Simulation summary

| compound | space group | theory | remark | energy of formation [eV per atom] |
|---|---|---|---|---|
| hexagonal Bi1 P1 Sc2 | P6_3/mmc, no. 194 | r²SCAN+SOC | doubtful: it includes the strain energy of another functional's geometry | -1.3 |